{"formula": "monoclinic ZrO2", "sg": "P21/c", "case": "Cl on O's site next to Mg on Zr's site, charge 0, spin 1/2, on the O site with 3 Zr at a mean 2.09 Å, about C1 symmetry, nucleus: Zr with 6 O at 2.05 to 2.25 Å and 1 Cl at 2.67 Å, 5.1 Å from the atom with the most spin", "xc": "HSE06 hybrid DFT", "remark": "this charge is never the stable one; the isotropic part is numerically unsure by about 3 MHz; the isotropic part lacks core polarization", "a_iso(⁹¹Zr) [MHz]": -2.87}